{"formula": "second intermediate in the aqueous cleavage of the Si-Si bond of SiH(NH2)2-SiH3 (a cluster model of silicon-rich nitride) by water", "case": "3 further explicit waters, in pure water, associative path; at this point: adduct", "xc": "B3LYP-D4/C-PCM", "Si–Si distance to the leaving group [Å]": 2.362, "length of the new Si-O bond [Å]": 1.644, "∠(new bond, bond to LG) [degrees]": 120}